Calculated properties

Within r2SCAN meta-GGA, W$_5$Si$_9$P in I4mm is found to have a shear modulus μ of 186 GPa and an E of 440 GPa.
Within isotropic Eliashberg theory in r²SCAN, Na$_3$C$_4$S in Immm is found to have a T$_c$ (iso. Eliashberg, r2SCAN) of 7.6 K.